Calculated properties

Crystal	Space group	Method	Remark	Formation energy referenced to the P-62m phases of Pt2Ge and Pd2Ge [meV per atom]
PdPt5Ge3	Amm2	PET-OMat-S (machine-learned potential)	doubtful: the cell and its end members may not have kept one structure	-19.24